lithium nitrate in R-3c / DFT-r2SCAN / enthalpy of formation: -1.03 eV atom⁻¹; vs measured: formation enthalpy = -482.3 kJ/mol (trigonal, 298 K)
Al2Na2K3RbH12 in P-4m2 / DFT-r2SCAN / calculated density: 1.96 g/cm3 / decomposition energy ΔEd (compound minus competing phases): 1 meV atom⁻¹ / cohesion energy: 2.37 eV atom⁻¹